Calculated properties

Crystal, Symmetry, Method, Result
WSnSSe₃, Pmn2₁, rVV10, lowest optical phonon frequency at Γ (imaginary shown as negative) 23.26 cm-1
Sc₂WB₆, P6/mmm, GGA-PBEsol, "lowest optical phonon frequency at Γ (imaginary shown as negative) 231.8 cm-1; 300 K lattice-scattering resistivity in the basal plane 9.911 μΩ-cm; ρ_c (phonon-limited, 300 K) 13.45 μΩ-cm; EPC constant λ 0.177; electronic mean free path ℓ at 300 K 29.15 nm"